ZB gallium arsenide, tin dopant on a gallium site neighboring hydrogen at an interstitial site, charge +1, spin 1/2, about C3v symmetry, nucleus: As with 4 Ga at 2.45 Å, 6.22 Å from the atom with the most spin, mean of 3 alike / r2SCAN on HSE06 geometries (remark: this charge is never the stable one) / arsenic-75 quadrupolar coupling constant CQ: 7.36 MHz / Voronoi spin population of the atom: 0.020 electrons
4H-silicon carbide, arsenic dopant on a silicon site neighboring a fluorine dopant on a carbon site, 4H polytype, charge +1, spin 1/2, on the hexagonal site of Si and the quasi-cubic site of C, about C1 symmetry, nucleus: As with 3 C at 1.96 to 2.00 Å, part of the defect, 3.16 Å from the atom with the most spin / r2SCAN on HSE06 geometries / arsenic-75 quadrupolar coupling constant CQ: -171 MHz / Voronoi spin population of the atom: 0.064 electrons
wurtzite GaN [P63mc], As on N's site next to Mn on Ga's site, charge +2, spin 1, about C3v symmetry, nucleus: As with 1 Mn at 2.23 Å and 3 Ga at 2.32 Å, part of the defect, 2.23 Å from the atom with the most spin / DD-PBE0 on HSE06 geometries / arsenic-75 quadrupolar coupling constant CQ: 151 MHz / Voronoi spin population of the atom: -0.115 electrons